DFT results

[rev-vdW-DF2] reaction SiN(CH3)2* → N(CH3)2* + Si* on Si-terminated ZrSi2(021) (axes c < a < b) (remark: this method missed its lab check): forward barrier E_a,fwd, referenced to the adsorbed reactant = 0.91 eV
[PBE0-D3(BJ)] the gas-phase reaction Al(NHtBu)3 → Al(NH2)(NHtBu)2 + Me2C=CH2 (remark: not checked against measurements): ΔH(298 K) of reaction = 60.9 kJ mol⁻¹, entropy change of the reaction at 298 K and 1 bar = 204 J/(mol K)
[DFT-r2SCAN] N-terminated rock-salt TiN(111) / L12 Al3Sc(111) junction, bottom layer first, 4 lower to 1 upper surface cells, strain at most 1.8%, close-packed rows parallel (remark: this method missed its lab check; an idealized interface): interfacial work of adhesion between the TiN underlayer and the Al₃Sc overlayer = 4.46 J/m2
[RPBE on r²SCAN+rVV10 geometries] metal–ferroelectric–metal stack (Pca2_1 Hf₀.₅Zr₀.₅O₂ (001) film, TaN (001) electrodes, short-circuited), 8 cation layers, ordered alloy, rock-salt TaN strained to match the film, abrupt interfaces, single domain, polarization referenced to cubic fluorite (remark: the same calculation in HSE06 missed its lab check; the electrode is strained by up to 6.9%): Schottky barrier for electrons Φ_Bn (P away from the contact) = 1.21 eV, n-type Schottky barrier with polarisation pointing towards the interface = 0.93 eV, Schottky barrier for holes Φ_Bp (P away from the contact) = 2.94 eV, hole barrier height for polarization directed toward the interface = 3.22 eV
[rev-vdW-DF2] CoH(PF₃)(a) → CoH(a) + PF₃(a) at the Si-terminated CoSi₂(111) surface (remark: the barrier may be too low, as DFT didn't follow the whole path): Co-P separation at the saddle point for the dissociating bond = 3.46 angstrom, imaginary frequency of the transition state (magnitude, rigid slab) = 40 cm⁻¹, total net Bader charge of the adsorbed species in the TS geometry = -0.49 e, ΔE_ZPE‡ for the forward reaction = -0.05 eV
[rev-vdW-DF2] SiI₂CH₃* dissociation to CH₃* and SiI₂* on the silicon-terminated hexagonal MoSi₂(101̄1) surface (remark: not checked against measurements; the surface itself rearranges): reaction energy for separately adsorbed reactants and products = -0.38 eV
[RPBE//rev-vdW-DF2] elementary step CH₃CHCH₂* + * → CH₂CHCH₂* + H* on Ir(111) (remark: not checked against measurements): reaction energy for separately adsorbed reactants and products = -0.17 eV
[DFT-r2SCAN] a-InGaZnO₄ (cooling rate 270 K/ps), Zn atom (bonded to 4 O at 1.88 to 2.07 Å), no defects, quench #4 (remark: such values missed their lab check; a learned potential made the glass): ⁶⁷Zn quadrupolar coupling constant C_Q = -25.4 MHz, EFG asymmetry parameter η = 0.34
[RPBE//rev-vdW-DF2] Ni(CH2CHCH2)Cp adsorbed on Ni(111) (remark: the same calculation in rev-vdW-DF2 missed its lab check): formation energy (against Ni(CH2CHCH2)Cp(g)) = 0.55 eV, formation energy E_f with respect to solid nickel and gaseous CH₄ and H₂ = 11.18 eV
[a collision-limit estimate on PBE0-D3(BJ)] gas-phase reaction BCl3(thf) → BCl3 + THF, thf: tetrahydrofuran (remark: not checked against measurements; at the collision or kT/h limit): upper-bound log10 k(p→∞) at 400 °C, with k in s⁻¹ = 13.1
[rev-vdW-DF2//r²SCAN+rVV10] LaCp3 adsorbed on hydroxylated α-Al2O3(0001), with 15.3 bridging OH per nm², undissociated, 0.73 molecules/nm² (remark: not checked against measurements): adsorption energy, defined as E(adsorbate/surface) − E(surface) − E(free adsorbate) = -1.01 eV
[DFT-r2SCAN] amorphous 3:1:1 indium-gallium-zinc oxide, In atom (bonded to 6 O at 2.11 to 2.35 Å), no defects, quench #3 (remark: such values missed their lab check, which had only other elements; a learned potential made the glass): quadrupole coupling constant C_Q of ¹¹⁵In = 168 MHz, EFG asymmetry parameter η = 0.69